Task: estimate the ωB97M-V/SMD//B3LYP-D4 with no outer waters result for aqueous [Cd(C2H7O7P2)(H2O)4]⁺ (octahedral, singlet, ligand bound by 1 alcohol OH and 1 phosphoryl O, protonated at coordinated alcohol O and phosphoryl O ×3; ligand, in any protonation state: 1-hydroxyethane-1,1-diphosphonate).
Answer: highest occupied orbital eigenvalue εH -10.220 eV, LUMO eigenvalue (state may have diffuse character) 0.305 eV, continuum solvation energy -435.3 kJ mol⁻¹ and μ about the COM 24.61 D

Task: estimate the ωB97M-V/SMD//B3LYP-D4 with no outer waters result for the [Ru(C₂O₄)(OH)(H₂O)₃]⁻ anion in water (octahedral, singlet, ligand bound by 2 carboxyl O; ligand, in any protonation state: oxalate).
Answer: highest occupied orbital eigenvalue εH -7.020 eV, LUMO eigenvalue (state may have diffuse character) 0.682 eV, continuum solvation energy -439.2 kJ mol⁻¹ and μ about the COM 21.50 D

Q: What does ωB97M-V/SMD//B3LYP-D4 with no outer waters give for aqueous [Bi(C2H5O7P2)(H2O)4] (roughly pentagonal bipyramidal, singlet, ligand bound by 1 alcohol O and 2 phosphoryl O, protonated at phosphoryl O ×2; ligand, in any protonation state: 1-hydroxyethane-1,1-diphosphonate)?
A: The highest occupied orbital eigenvalue εH is -9.335 eV, the LUMO eigenvalue (state may have diffuse character) is 0.635 eV, the continuum solvation energy is -256.6 kJ mol⁻¹ and the electric dipole moment (μ) is 23.10 D.

Task: estimate the ωB97M-V/SMD//B3LYP-D4 with no outer waters result for the aqueous [Zr(C₁₀H₁₄N₂O₈)(H₂O)₂]²⁺ ion (dodecahedral, singlet, ligand bound by 2 amine N and 4 carboxyl O, protonated at carboxyl O ×2; ligand, in any protonation state: ethylenediaminetetraacetate).
Answer: highest occupied orbital eigenvalue εH -10.739 eV, LUMO eigenvalue (state may have diffuse character) 0.152 eV, continuum solvation energy -909.5 kJ mol⁻¹ and μ about the COM 20.97 D

Q: What does ωB97M-V/SMD//B3LYP-D4 with no outer waters give for the [Hf(HPO₄)₂(OH)(H₂O)₂]⁻ anion in water (pentagonal bipyramidal, singlet, ligand bound by 4 phosphoryl O, protonated at phosphoryl O ×2; ligand, in any protonation state: phosphate)?
A: The highest occupied orbital eigenvalue εH is -10.459 eV, the LUMO eigenvalue (state may have diffuse character) is 0.619 eV, the continuum solvation energy is -442.2 kJ mol⁻¹ and the μ about the COM is 16.65 D.

Q: What does ωB97M-V/SMD//B3LYP-D4 with no outer waters give for [Ru(C₂H₃O₂)₂(H₂O)₄] (solvent: water) (octahedral, singlet, ligand bound by 2 carboxyl O; ligand, in any protonation state: acetate)?
A: The highest occupied orbital eigenvalue εH is -7.665 eV, the LUMO eigenvalue (state may have diffuse character) is 0.620 eV, the continuum solvation energy is -157.1 kJ mol⁻¹ and the electric dipole moment (μ) is 12.17 D.

Task: estimate the ωB97M-V/SMD//B3LYP-D4 with no outer waters result for [Zn(C₆H₁₂NO₄)(H₂O)₂]⁺(aq) (distorted octahedral, singlet, ligand bound by 2 alcohol OH, 1 amine N and 1 carboxyl O, protonated at coordinated alcohol O ×2; ligand, in any protonation state: bicinate).
Answer: highest occupied orbital eigenvalue εH -9.640 eV, LUMO eigenvalue (state may have diffuse character) 0.458 eV, continuum solvation energy -369.1 kJ mol⁻¹ and μ about the COM 15.06 D

Task: estimate the ωB97M-V/SMD//B3LYP-D4 with no outer waters result for the aqueous [Ce(C₆H₆O₇)(H₂O)₅]²⁺ ion (square antiprismatic, singlet, ligand bound by 1 alcohol O and 2 carboxyl O, protonated at carboxyl O ×2; ligand, in any protonation state: citrate).
Answer: highest occupied orbital eigenvalue εH -10.187 eV, LUMO eigenvalue (state may have diffuse character) -2.112 eV, continuum solvation energy -971.5 kJ mol⁻¹ and μ about the COM 22.55 D